Simulation summary

compound; symmetry; system; functional; result
Si: silicon with 3 B and 1 Ga added, and 3 Si removed, structure 5e6140; -; -; PBEsol; energy from the start 0.14 eV
Zr2N2S; P-3m1; (01-11) surface; r²SCAN+rVV10; ionization energy 5.3 eV